Calculated properties

formula, space group, system, method, remark, result
titanium trialuminide, #139, "zinc diffusion by exchange with a vacancy, on Al's site, paired with a vacancy of Al, rich limits set by the pure elements or spontaneous vacancies, ignoring other compounds", PBEsol on r2SCAN geometries, the same calculation in r2SCAN missed its lab check; an upper bound; diffusion in real samples may be far faster, diffusion activation energy at the equilibrium vacancy concentration under Ti-rich conditions 2.84 eV; diffusion activation energy at the equilibrium vacancy concentration under Al-rich conditions 3.38 eV
molybdenum disilicide, #139, "tin diffusion by exchange with a vacancy, on Si's site, paired with a vacancy of Si, rich limits set by the pure elements or spontaneous vacancies, ignoring other compounds", optB86b-vdW on r2SCAN geometries, the same calculation in r2SCAN missed its lab check; may not be converged with the cell's size; diffusion in real samples may be far faster, diffusion activation energy at the equilibrium vacancy concentration under Mo-rich conditions 1.86 eV; diffusion activation energy at the equilibrium vacancy concentration under Si-rich conditions 2.55 eV
ruthenium aluminide, #221, "iron diffusion by exchange with a vacancy, on Al's site, paired with a vacancy of Al, rich limits set by the pure elements or spontaneous vacancies, ignoring other compounds", PBEsol on r2SCAN geometries, the same calculation in r2SCAN missed its lab check; the vacancy wasn't relaxed in its final electronic state; diffusion in real samples may be far faster, diffusion activation energy at the equilibrium vacancy concentration under Ru-rich conditions 6.57 eV; diffusion activation energy at the equilibrium vacancy concentration under Al-rich conditions 7.83 eV
titanium disilicide, #70, "nickel diffusion by exchange with a vacancy, on Ti's site, paired with a vacancy of Ti, axes a < b < c, rich limits set by the pure elements or spontaneous vacancies, ignoring other compounds", PBEsol on r2SCAN geometries, "the same calculation in r2SCAN missed its lab check; an upper bound; may be too low, as another hop didn't converge; diffusion in real samples may be far faster", diffusion activation energy at the equilibrium vacancy concentration under Ti-rich conditions 7.82 eV; diffusion activation energy at the equilibrium vacancy concentration under Si-rich conditions 5.81 eV
copper, #225, "sodium diffusion by exchange with a vacancy, on Cu's site, paired with a vacancy of Cu", optB86b-vdW on r2SCAN geometries, the same calculation in r2SCAN missed its lab check on differences between solutes, diffusion activation energy at the equilibrium vacancy concentration 1.55 eV; extrinsic diffusion activation energy (fixed vacancy concentration) 0.41 eV
pentatitanium trisilicide, #193, "sodium diffusion by exchange with a vacancy, on Ti's site, paired with a vacancy of Ti, rich limits set by the pure elements or spontaneous vacancies, ignoring other compounds", PBEsol on r2SCAN geometries, the same calculation in r2SCAN missed its lab check; diffusion in real samples may be far faster, diffusion activation energy at the equilibrium vacancy concentration under Ti-rich conditions 5.58 eV; diffusion activation energy at the equilibrium vacancy concentration under Si-rich conditions 4.23 eV
titanium carbide, #225, "copper diffusion by exchange with a vacancy, on C's site, paired with a vacancy of C, rich limits set by the pure elements or spontaneous vacancies, ignoring other compounds", optB86b-vdW on r2SCAN geometries, the same calculation in r2SCAN missed its lab check; diffusion in real samples may be far faster, diffusion activation energy at the equilibrium vacancy concentration under Ti-rich conditions 2.62 eV; diffusion activation energy at the equilibrium vacancy concentration under C-rich conditions 3.48 eV
hafnium nitride, #225, "silver diffusion by exchange with a vacancy, on Hf's site, paired with a vacancy of Hf, rich limits set by the pure elements or spontaneous vacancies, ignoring other compounds", RPBE on r2SCAN geometries, the same calculation in r2SCAN missed its lab check; diffusion in real samples may be far faster, diffusion activation energy at the equilibrium vacancy concentration under Hf-rich conditions 4.11 eV; diffusion activation energy at the equilibrium vacancy concentration under N-rich conditions 3.35 eV
titanium, #194, "silicon diffusion by exchange with a vacancy, on Ti's site, paired with a vacancy of Ti", optB86b-vdW on r2SCAN geometries, the same calculation in r2SCAN missed its lab check on differences between solutes, diffusion activation energy at the equilibrium vacancy concentration 3.17 eV; extrinsic diffusion activation energy (fixed vacancy concentration) 0.99 eV
Ir, Fm-3m, "Ir migration by the vacancy mechanism, self-diffusion", PBEsol on r2SCAN geometries, -, diffusion activation energy at the equilibrium vacancy concentration 4.61 eV
tantalum carbide, #225, "molybdenum diffusion by exchange with a vacancy, on Ta's site, paired with a vacancy of Ta, rich limits set by the pure elements or spontaneous vacancies, ignoring other compounds", optB86b-vdW on r2SCAN geometries, the same calculation in r2SCAN missed its lab check; a lower path may be missing; diffusion in real samples may be far faster, diffusion activation energy at the equilibrium vacancy concentration under Ta-rich conditions 8.06 eV; diffusion activation energy at the equilibrium vacancy concentration under C-rich conditions 7.46 eV
NiAl, Pm-3m, "Mo migration by the vacancy mechanism, on Al's site, paired with a vacancy of Al, rich limits set by the pure elements or spontaneous vacancies, ignoring other compounds", PBEsol on r2SCAN geometries, the same calculation in r2SCAN missed its lab check; diffusion in real samples may be far faster, diffusion activation energy at the equilibrium vacancy concentration under Ni-rich conditions 2.87 eV; diffusion activation energy at the equilibrium vacancy concentration under Al-rich conditions 3.99 eV
titanium nitride, #225, "nickel diffusion by exchange with a vacancy, on N's site, paired with a vacancy of N, rich limits set by the pure elements or spontaneous vacancies, ignoring other compounds", r²SCAN, this method missed its lab check; diffusion in real samples may be far faster, diffusion activation energy at the equilibrium vacancy concentration under Ti-rich conditions 2.79 eV; diffusion activation energy at the equilibrium vacancy concentration under N-rich conditions 5.00 eV
MoN, Pnma, "Ag migration by the vacancy mechanism, on Mo's site, paired with a vacancy of Mo, axes b < c < a, rich limits set by the pure elements or spontaneous vacancies, ignoring other compounds", r²SCAN, "this method missed its lab check; the perfect host can distort, which makes this less sure; a structure wasn't relaxed in its final electronic state; diffusion in real samples may be far faster", diffusion activation energy at the equilibrium vacancy concentration under Mo-rich conditions 3.31 eV; diffusion activation energy at the equilibrium vacancy concentration under N-rich conditions 2.29 eV
ZrN, Fm-3m, "Sn migration by the vacancy mechanism, on N's site, paired with a vacancy of N, rich limits set by the pure elements or spontaneous vacancies, ignoring other compounds", RPBE on r2SCAN geometries, the same calculation in r2SCAN missed its lab check; diffusion in real samples may be far faster, diffusion activation energy at the equilibrium vacancy concentration under Zr-rich conditions 2.62 eV; diffusion activation energy at the equilibrium vacancy concentration under N-rich conditions 4.59 eV
Ti2CN, #141, "vacancy-mediated titanium self-diffusion, an ordered alloy, self-diffusion", r²SCAN, this method missed its lab check; diffusion in real samples may be far faster, "activation energy of diffusion with equilibrium vacancies, referenced to bulk Ti 10.22 eV"